First-principles data

amorphous InGaZnO4 (cooled at 3 K/ps), In atom (neighbours O at 2.11, 2.13, 2.17, 2.20, 2.28 and 2.44 Å; nearest metal Zn at 3.05 Å; 2.27 Å from the defect) at an O vacancy (charge +2; the missing O was bonded to 2 In and 2 Zn; nearest metals Zn at 2.1 Å, In at 2.2 Å, In at 2.3 Å, Zn at 2.5 Å and Ga at 2.7 Å) / LAK ΔSCF on r2SCAN geometries (remark: not checked against measurements; a learned potential made the glass; includes a lasting rearrangement of the glass; without the cell's charged background, about 0.2 eV higher per unit of positive charge) / core-level In 3d binding-energy shift (relative to its element's mean in the defect-free film) 0.09 eV
formation of SiH3* and Cl* from SiH3Cl* on the Co/Si-terminated CoSi(100) slab with CH2CHCH2 preadsorbed at a surface density of 3.4 nm⁻², surface cell area 1.17 nm² / harmonic transition-state theory on r2SCAN+rVV10//rev-vdW-DF2 (remark: the same calculation in rev-vdW-DF2 missed its lab check on clean surfaces' barriers; the layer rearranges into a higher form than its reference, and a lower one may exist; it may split as it lands; the slab's lower magnetic state isn't used) / log10 of the forward rate constant in s⁻¹ (200 °C) 4.3 / log10 of the forward rate constant in s⁻¹ (300 °C) 5.7 / log10 of the forward rate constant in s⁻¹ (400 °C) 6.7
h-BN [P63/mmc], O on N's site next to O on N's site, at the measured lattice, charge -1, spin 1/2, about C1 symmetry, nucleus: B with 1 O at 1.41 Å, 1 N at 1.58 Å and 1 B at 1.63 Å, with the most spin / hybrid DFT (HSE06) (remark: in a test radical the isotropic part was over 25% off the all-electron value) / principal ¹¹B hyperfine value (smallest in size) -1.76 MHz / principal ¹¹B hyperfine value (middle in size) -3.03 MHz / principal ¹¹B hyperfine value (largest in size) 60.8 MHz / core-polarization part of the isotropic ¹¹B hyperfine coupling -27.3 MHz
gaseous hexafluorobutadiene (C4F6), F atom (bonded to C; F-C 1.31 Å; one of 4 alike), isolated molecule / all-electron r2SCAN ΔSCF on r2SCAN+rVV10 geometries / core-level F 1s binding-energy shift (relative to F bonded to H in gaseous HF) 0.45 eV
F-43m InSb containing 2.3×10²⁰ cm⁻³ of O_Sb defects (1.56% of Sb sites), periodic impurity array (q = 0), undoped r2SCAN+rVV10 latt. params., w/o SOC / LAK on r2SCAN geometries (remark: not checked against measurements) / computed band gap of the undoped host 0.350 eV
H/Si0.5Ge0.5(100)-(2×1) (1 H per dimer atom) + HCl (1.6 nm⁻²), recoil ejection of H from the surface, momentum imparted along the outward normal to H lying 0.49 Å below the uppermost atom and held to the surface by 1 H-Ge bond, 1.22 nm² surface cell at 0 K / RPBE on r2SCAN geometries (remark: not checked against measurements) / frozen-atom removal energy (to take neutral H far away with every atom frozen) 2.95 eV
the reaction HCOOH* → COOH* + H* on Ir(211) precovered with 1.6 acac per nm², 1.82 nm² cell, acac: acetylacetonate / optB88-vdW//rev-vdW-DF2 (remark: the same calculation in rev-vdW-DF2 missed its lab check on clean surfaces' barriers; the layer has a lower arrangement that the search missed; counts from the reactant's rearranged layer; the top may be too high, as its layer is in a higher form than the reactant's; the search may have missed a lower arrangement of the layer; any barrier to entering the layer is left out) / energy of the transition state relative to the gas-phase reactant -0.72 eV
ZnTe [F-43m], P on Te's site, charge -1, Td symmetry, local vibrational mode: the highest of 2, 3-fold degenerate / HSE06 at r2SCAN's lattice / harmonic wavenumber (64-site cell, one k-point) 344 cm-1
ditantalum nitride (Ta2N) [P-3m1], freestanding (10-10) thin film (t = 0.71 nm), 8-layer slab, Ta-terminated on both sides, outermost Ta–Ta interlayer spacing 0.89 Å before relaxation, transport along [0001] at 300 K / PBEsol on rescaled r2SCAN geometries (remark: not checked against measurements; functionals differ widely on its moments) / ballistic conductance per width (Fermi level shifted by -0.2 eV) 6.62 G₀/nm / ballistic conductance per width (Fermi level shifted by -0.1 eV) 7.36 G₀/nm / ballistic conductance per width (Fermi level shifted by +0.1 eV) 6.57 G₀/nm / ballistic conductance per width (Fermi level shifted by +0.2 eV) 7.04 G₀/nm
amorphous In-Ga-Zn oxide (In:Ga:Zn = 3:1:1), H atom (neighbours In at 1.72 Å (which has 4 O), In at 2.18 Å (4 O); nearest O at 2.11 and 2.61 Å) at an O vacancy with one H 2.4 Å away (charge 0; as H on metal; the missing O was bonded to 3 In and 1 Ga; the metals nearest to the vacant site are Ga at 1.6 Å, In at 2.3 Å, In at 2.5 Å, In at 3.6 Å and Ga at 3.8 Å) / HSE06 on r2SCAN geometries (remark: not checked against measurements; a learned potential made the glass; it may ionize in a larger cell; this form is never the stable one in HSE06) / isotropic ¹H hyperfine coupling 80.7 MHz / principal ¹H hyperfine value (smallest in size) 78.4 MHz / principal ¹H hyperfine value (middle in size) 79.0 MHz / principal ¹H hyperfine value (largest in size) 84.8 MHz
H-terminated Ge(111) (one H per surface Ge atom), ordered monolayer of the alkene C12H7F17 (Ge-H* + R-CH=CH2 → Ge-CH2CH2R*, R = 1H,1H,2H,2H-perfluorodecyl), 2.89 molecules per square nanometre, with 2 in the computational cell / optB88-vdW on rev-vdW-DF2 geometries (remark: this kind of calculation missed its lab check; such changes were mostly too negative) / change in work function on coating (the step in the vacuum level, with no band bending) 0.56 eV
a free-standing (001) film of 6 cation layers cut from monoclinic (P21/c) ZrO2, 2×1 cell, bare, doped with 2 Gd for Zr and 1 O vacancy per 54 Å² cell, dopants in the outermost cation layer / one-shot HSE06 on r2SCAN+rVV10 orbitals and geometries (remark: the same calculation in r2SCAN+rVV10 missed its lab check; includes the doped film's leaving its phase with the dopants in the middle) / segregation energy from the film's middle (negative if favorable) -0.224 eV per Gd